First-principles data

## WC-type ZrS (space group No. 187), (101̄1) slab
r2SCAN+rVV10 results
surface energy: 1.9 J m⁻²

## Ta₄C₃N (space group No. 221)
GGA-PBEsol results
modulus of rigidity: 216 GPa
Young's modulus (Y): 536 GPa

## ZnK₂Te₂ (space group No. 132)
r2SCAN+rVV10 results
formation energy: -1.0 eV atom⁻¹

## CrTiB₂O₆ (space group No. 148)
r2SCAN+U results
highest magnetic moment on any atom: 2.50 Bohr magnetons
volume magnetization μ0M: 0.00 T
E(lowest non-FM order) − E(FM): -2 meV per magnetic atom

## Hf₂Sc₅CsSe₆S₆ (space group No. 12)
r2SCAN+rVV10 results
D_calc: 4.27 g/cm^3
formation energy with respect to competing phases: 15 meV/atom
atomisation energy per atom: 5.45 eV atom⁻¹

## AlB4C6N2 (space group Amm2)
r²SCAN results
atomisation energy per atom: 6.73 eV atom⁻¹

## BeZnCd₂S₄ (space group No. 82), (103) slab
r2SCAN+rVV10 results
surface energy: 0.8 J m⁻²

## Mo₄W₅Ta₃ (space group No. 12), (100) slab
r²SCAN results
surface energy: 3.5 J m⁻²

## CoFeHf (space group No. 74)
r²SCAN results
highest magnetic moment on any atom: 2.51 Bohr magnetons
volume magnetization μ0M: 0.80 T
abs((N_↑ − N_↓)/(N_↑ + N_↓)) at EF: 32 %
E(lowest non-FM order) − E(FM): 58 meV per magnetic atom

## ordered Li₂CdSnSe₀.₅S₃.₅ (space group No. 1)
r2SCAN+rVV10 results
total magnetic moment per atom: 0.0 μ_B/atom

## Pb₃InRh₂ (space group No. 42), (001) slab, sites: 2
RPA, on RPBE's structures results
RPA adsorption energy of CO: -0.88 eV

## TiNb3Al8 (space group I4/mmm)
r²SCAN results
modulus of rigidity: 100 GPa
Young's modulus (Y): 241 GPa